Q: What does PBEsol give for Sr3NP (space group Pm-3m)?
A: The arithmetic mean of the Voigt and Reuss shear moduli is 42.60 GPa, the E_Hill is 101.0 GPa, the C11 is 128.7 GPa, the C12 is 16.15 GPa and the C44 is 35.31 GPa.